Bi$_{2}$AlO$_{5}$ [Cc] by r2SCAN+rVV10 -> calculated density 8.51 g/cm3, energy above the convex hull of competing phases 75 meV/atom, atomisation energy per atom 4.74 eV/atom
In$_{2}$Sn$_{3}$Si$_{2}$ [P1] by r²SCAN -> calculated density 5.35 g/cm3, energy above the convex hull of competing phases 83 meV/atom, atomisation energy per atom 3.33 eV/atom, density of states at the Fermi energy 0.21 per eV per atom
UReO6 [P-3] by r2SCAN+rVV10 -> calculated density 7.67 g/cm3, energy above the convex hull of competing phases 32 meV/atom, atomisation energy per atom 6.36 eV/atom, density of states at the Fermi energy 0.10 per eV per atom
PtIn$_{2}$Se$_{5}$ [R$\bar{3}$m] by r2SCAN+rVV10 -> calculated density 7.26 g/cm3, energy above the convex hull of competing phases 31 meV/atom, atomisation energy per atom 3.67 eV/atom, density of states at the Fermi energy 0.19 per eV per atom
CaY$_{2}$HfSe$_{6}$ [Imma] by r²SCAN -> calculated density 5.11 g/cm3, atomisation energy per atom 5.19 eV/atom
PbMgO$_{3}$ [R3c] by r²SCAN -> calculated density 7.70 g/cm3, energy above the convex hull of competing phases -11 meV/atom, atomisation energy per atom 4.40 eV/atom
Li$_{2}$Co [R$\bar{3}$m] by r²SCAN -> calculated density 3.08 g/cm3, energy above the convex hull of competing phases 174 meV/atom, atomisation energy per atom 2.45 eV/atom, density of states at the Fermi energy 0.41 per eV per atom
Ba$_{2}$Sr$_{6}$Ti$_{5}$Re$_{3}$O$_{24}$ [P4/mmm] by r2SCAN+U -> calculated density 6.66 g/cm3, energy above the convex hull of competing phases 22 meV/atom, density of states at the Fermi energy 0.03 per eV per atom
PbBiTe$_{3}$ [R$\bar{3}$] by r2SCAN+rVV10 -> calculated density 7.32 g/cm3, energy above the convex hull of competing phases 216 meV/atom, atomisation energy per atom 2.75 eV/atom, density of states at the Fermi energy 0.05 per eV per atom
FeGeTe$_{3}$ [P2$_{1}$/m] by r2SCAN+rVV10 -> calculated density 6.59 g/cm3, energy above the convex hull of competing phases 71 meV/atom, atomisation energy per atom 3.32 eV/atom, density of states at the Fermi energy 0.53 per eV per atom
PdPt9 [P4/m] by r²SCAN -> calculated density 20.28 g/cm3, energy above the convex hull of competing phases 3 meV/atom, atomisation energy per atom 5.53 eV/atom, density of states at the Fermi energy 1.66 per eV per atom
ZnB4Sb3 [P1] by r2SCAN+rVV10 -> calculated density 5.45 g/cm3, energy above the convex hull of competing phases 71 meV/atom, atomisation energy per atom 4.36 eV/atom, density of states at the Fermi energy 0.09 per eV per atom
HgSc2SiO6 [P-1] by r2SCAN+rVV10 -> calculated density 5.89 g/cm3, atomisation energy per atom 6.05 eV/atom
Fe3Ir4Ga [P42/mmc] by r²SCAN -> calculated density 15.46 g/cm3, energy above the convex hull of competing phases 3 meV/atom, atomisation energy per atom 5.94 eV/atom, density of states at the Fermi energy 0.27 per eV per atom
Y2AgNiO5 [Pbcm] by r2SCAN+U -> calculated density 5.40 g/cm3, energy above the convex hull of competing phases 169 meV/atom
BiVO$_{4}$ (bismuth vanadium tetraoxide) [P2$_{1}$/m] by r²SCAN -> calculated density 6.68 g/cm3, energy above the convex hull of competing phases 79 meV/atom, atomisation energy per atom 5.09 eV/atom; vs observed: BiVO4 (pucherite, Pbcn): density = 6.57 g/cm³
Cu$_{5}$V$_{2}$O$_{10}$ [P$\bar{3}$m1] by r2SCAN+U -> calculated density 3.24 g/cm3, energy above the convex hull of competing phases 38 meV/atom; vs observed: Cu5V2O10 (stoiberite, P21/c): density = 4.96 g/cm³ (calculated from X-ray cell)
Y$_{2}$TiAl [Immm] by r²SCAN -> calculated density 4.11 g/cm3, energy above the convex hull of competing phases 76 meV/atom, atomisation energy per atom 4.32 eV/atom, density of states at the Fermi energy 0.91 per eV per atom
BaCu$_{3}$SbO$_{5}$ [Immm] by r²SCAN -> calculated density 5.45 g/cm3, energy above the convex hull of competing phases 240 meV/atom, atomisation energy per atom 4.28 eV/atom
Ag$_{3}$NiNbO$_{5}$ [P$\bar{1}$] by r2SCAN+U -> calculated density 6.81 g/cm3, energy above the convex hull of competing phases 43 meV/atom
CoFeC$_{2}$N$_{6}$H$_{12}$S$_{4}$ [P1] by r2SCAN+rVV10 -> calculated density 1.99 g/cm3, energy above the convex hull of competing phases 30 meV/atom, atomisation energy per atom 3.97 eV/atom
SbSe$_{3}$ [P1] by r2SCAN+rVV10 -> calculated density 5.38 g/cm3, energy above the convex hull of competing phases 40 meV/atom, atomisation energy per atom 2.87 eV/atom
Hf$_{4}$Mn$_{5}$NiSi$_{2}$ [Amm2] by r²SCAN -> calculated density 10.25 g/cm3, energy above the convex hull of competing phases 42 meV/atom, atomisation energy per atom 5.09 eV/atom, density of states at the Fermi energy 0.37 per eV per atom
K$_{4}$RuO$_{4}$ [I4/m] by r²SCAN -> calculated density 3.16 g/cm3, atomisation energy per atom 3.64 eV/atom